| crystal | space group | theory | result |
|---|---|---|---|
| Au2 F7 Na1 | C2/c, No. 15 | DFT (r2SCAN) | electron DOS effective mass 5.3 mₑ; 300 K effective density of conduction-band states NC 3.1e+20 per cm³; energy of the next conduction band above the lowest one 0.04 eV; hole effective mass mh* 25 mₑ; hole density-of-states effective mass 26 mₑ; effective density of states in the valence band at room temperature 3.4e+21 per cm³ |
| La2 Mo1 O5 | P4/m, No. 83 | r2SCAN+U | electron DOS effective mass 7.6 mₑ; 300 K effective density of conduction-band states NC 5.3e+20 per cm³; ΔE to next CB (same spin) 0.00 eV; hole effective mass mh* 3.9 mₑ; hole density-of-states effective mass 7.5 mₑ; effective density of states in the valence band at room temperature 5.1e+20 per cm³ |
| C12H24MgO2 | P-1, No. 2 | r2SCAN+rVV10 | electron DOS effective mass 4.1 mₑ; 300 K effective density of conduction-band states NC 2.1e+20 per cm³; energy of the next conduction band above the lowest one 0.00 eV; hole effective mass mh* 21 mₑ; hole density-of-states effective mass 11 mₑ; effective density of states in the valence band at room temperature 9.6e+20 per cm³ |
| sodium hydroxide | P21/m, No. 11 | r2SCAN+rVV10 | electron DOS effective mass 0.47 mₑ; 300 K effective density of conduction-band states NC 8.1e+18 per cm³; hole effective mass mh* 2.2 mₑ; hole density-of-states effective mass 4.2 mₑ; effective density of states in the valence band at room temperature 2.2e+20 per cm³; VB1–VB2 splitting 0.11 eV |
| C19H16O | Cc, No. 9 | r2SCAN+rVV10 | electron DOS effective mass 2.9 mₑ; 300 K effective density of conduction-band states NC 1.3e+20 per cm³; energy of the next conduction band above the lowest one 0.37 eV; hole effective mass mh* 19 mₑ; hole density-of-states effective mass 12 mₑ; effective density of states in the valence band at room temperature 1.1e+21 per cm³ |
| Bi2Sn2Se5 | P-3m1 | r2SCAN+rVV10 | electron DOS effective mass 0.25 mₑ; 300 K effective density of conduction-band states NC 3.1e+18 per cm³; energy of the next conduction band above the lowest one 0.74 eV; hole effective mass mh* 0.38 mₑ; hole density-of-states effective mass 1.6 mₑ; effective density of states in the valence band at room temperature 5.1e+19 per cm³ |
| F6 Hg1 Pb1 | R-3, No. 148 | DFT (r2SCAN) | electron DOS effective mass 0.52 mₑ; 300 K effective density of conduction-band states NC 9.4e+18 per cm³; energy of the next conduction band above the lowest one 4.32 eV; hole effective mass mh* 2.3 mₑ; hole density-of-states effective mass 11 mₑ; effective density of states in the valence band at room temperature 9.3e+20 per cm³ |
| RbKCdO2 | I4mm | DFT (r2SCAN) | electron DOS effective mass 0.81 mₑ; 300 K effective density of conduction-band states NC 1.8e+19 per cm³; energy of the next conduction band above the lowest one 3.57 eV; hole effective mass mh* 3.3 mₑ; hole density-of-states effective mass 5.6 mₑ; effective density of states in the valence band at room temperature 3.3e+20 per cm³ |